Calculated properties

1. Os2Ga5Si [#58]: r2SCAN calculated band gap 0.00 eV
2. SiTe2 (silicon ditelluride) [#122]: r²SCAN+rVV10 calculated least direct gap 1.72 eV
3. NiCr2O7 [R-3]: r²SCAN+U+rVV10 volume 15.0 Å³ per atom
4. Ba13Hg2Te13 [I4/mmm]: r²SCAN+rVV10 volume 41.9 Å³ per atom
5. Y2RuIr [P4/mmm], (210) surface: r2SCAN surface energy 1.86 J/m²
6. (112) DyUO4 surface [#141]: r2SCAN surface energy 0.75 J/m²
7. Sr3Ga3Ge2TaO14 [P321]: the study of doping limits (r²SCAN, against HSE06's band edges) n-type doping limit below the conduction-band bottom 1.19 eV, p-type doping limit above the valence-band top 2.05 eV
8. ScInAl2O6 [#10]: HSE06 calculated least direct gap 5.14 eV
9. Au2NiGe [#4], spin-unpolarized: r2SCAN density 13.80 g/cm³, cohesive energy 3.92 eV/atom, states at Fermi level 0.292 per eV per atom
10. Sr2CdGe3(PO4)6 [Cm]: r²SCANh calculated band gap 5.48 eV
11. Tl2Ba21F48 [Immm]: r2SCAN formation energy -3.92 eV per atom
12. LuScN2 [R-3m]: r2SCAN net magnetic moment 0.00 μB per atom